Simulation summary

1. NiB4 (R-3m), N_B defect (7-fold site), substituted fraction x = 1/52: r2SCAN+SOC substitutional energy 1.27 eV
2. TiP2O6F2 (P-3), Si substituting for P, 1 in 6: HSE06+D3(BJ) (remark: doubtful: it includes the strain energy of another functional's geometry) substitutional energy 1.94 eV
3. Tl2Te3 (dithallium tritelluride) (C2/m), Sb_Te defect (4-fold site), substituted fraction x = 1/18: optB88-vdW (remark: doubtful: it includes the strain energy of another functional's geometry) substitutional energy -0.03 eV
4. rock salt chromium nitride (Fm-3m), Au_Cr defect, substituted fraction x = 1/16: r2SCAN+rVV10 (remark: not the ground state) substitutional energy 6.14 eV
5. Ba2AgCu (Pmc21), Sr substituting for Ba (next to 4 Ag and 3 Cu), 1 in 16: DFT-r2SCAN substitutional energy -0.06 eV
6. Pb6Se5Te (Pmmm), As_Se defect (site 2 of 3), substituted fraction x = 1/20: DFT (LDA) (remark: doubtful: it includes the strain energy of another functional's geometry) substitutional energy 1.21 eV
7. Ni3IrGe2 (Pmc21), Al_Ge defect (next to 4 Ir and 5 Ni), substituted fraction x = 1/8: PET-OMat-S (machine-learned potential) substitutional energy -0.89 eV
8. ZrSe2 (zirconium diselenide) (P4/nmm), Bi_Se defect (8-fold site), substituted fraction x = 1/16: DFT-PBEsol substitutional energy 2.06 eV
9. MoTe2 (molybdenum ditelluride), Nb_Mo defect in a sheet, substituted fraction x = 1/12: DFT-PBEsol (remark: doubtful) substitutional energy -0.40 eV
10. La4NS3Cl3 (P63mc), As_N defect, substituted fraction x = 1/4: DFT-r2SCAN (remark: doubtful) substitutional energy 3.62 eV
11. Cd6S5Se (R3), Ga_Cd defect (site 1 of 4), substituted fraction x = 1/12: DFT (LDA) (remark: doubtful: it includes the strain energy of another functional's geometry) substitutional energy 0.85 eV
12. Fe4CoAl5 (P4/mmm), Au substituting for Co, 1 in 4: DFT-PBEsol substitutional energy 0.63 eV
13. L12 Ir3Nb, Mg_Ir defect, substituted fraction x = 1/24: MACE-MPA-0 (machine-learned potential) substitutional energy 1.34 eV
14. CdAg2SiS2Se2 (C2), Mg_Ag defect, substituted fraction x = 1/8: DFT-r2SCAN substitutional energy -1.03 eV
15. L12 Ni3Pt, Cu_Ni defect, substituted fraction x = 1/24: DFT-HSE06 (remark: doubtful: the cell isn't fully relaxed) substitutional energy -0.43 eV
16. CdZnSeTe (Pmn21), Ga substituting for Zn, 1 in 8: r2SCAN+D3(BJ)-ATM substitutional energy 1.32 eV
17. K2Cu2GeS4 (P2/c), Cs substituting for K (site 2 of 2), 1 in 8: DFT-r2SCAN substitutional energy 0.15 eV
18. LiZnCl3 (Cmc21), Ga substituting for Zn, 1 in 6: r2SCAN+D3(BJ) substitutional energy 1.80 eV
19. δ′-niobium nitride (P63/mmc), Rh_Nb defect, substituted fraction x = 1/18: DFT-HSE06 substitutional energy 4.03 eV
20. chalcopyrite zinc tin arsenide, Sc_Sn defect, substituted fraction x = 1/10: MACE-MPA-0 (machine-learned potential) substitutional energy -0.90 eV
21. Al2CaB2O7 (R32), Ga_Al defect, substituted fraction x = 1/8: r2SCAN+rVV10 (remark: doubtful: it includes the strain energy of another functional's geometry) substitutional energy 3.18 eV
22. Hf3Ge2 (P4/mbm), Co_Hf defect (4-fold site), substituted fraction x = 1/18: DFT-r2SCAN substitutional energy 1.59 eV
23. B2 AlIr, Pt_Al defect, substituted fraction x = 1/16: AM05 (remark: doubtful: it includes the strain energy of another functional's geometry) substitutional energy 2.78 eV
24. In3N2As (P3m1), Ga substituting for In (site 1 of 6), 1 in 18: DFT-PBEsol substitutional energy -0.98 eV
25. SnPbSSe (P2/m), Bi_Pb defect (next to 4 S and 2 Se), substituted fraction x = 1/8: DFT-PBEsol (remark: doubtful) substitutional energy 0.73 eV
26. Ti2MgC (R-3m), Si_C defect, substituted fraction x = 1/7: DFT-PBEsol substitutional energy 2.71 eV
27. L12 Fe3Ge, Co_Fe defect, substituted fraction x = 1/24: DFT-PBEsol substitutional energy 0.04 eV
28. Co2LaBP (I4mm), Y_La defect, substituted fraction x = 1/5: DFT-HSE06 (remark: doubtful: it includes the strain energy of another functional's geometry) substitutional energy -0.01 eV
29. Zr3RuRh2 (P-3m1), Hf substituting for Zr (next to 5 Rh and 3 Ru), 1 in 18: DFT-r2SCAN substitutional energy -0.18 eV
30. L12 InPt3, Au_In defect, substituted fraction x = 1/8: DFT-PBEsol substitutional energy 2.02 eV
31. tetragonal copper cadmium germanium selenide, Mo_Ge defect, substituted fraction x = 1/5: DFT (LDA) (remark: doubtful: it includes the strain energy of another functional's geometry) substitutional energy 1.35 eV
32. PrKS2 (R-3m), Bi_Pr defect, substituted fraction x = 1/7: rMS-RPBEl (remark: doubtful: it includes the strain energy of another functional's geometry) substitutional energy 4.38 eV